Calculated properties

Compound; Symmetry; Method; Cell volume per atom [Å³ per atom]
Be₃WN₄; P4̄3m, cubic; r²SCAN+rVV10; 8.9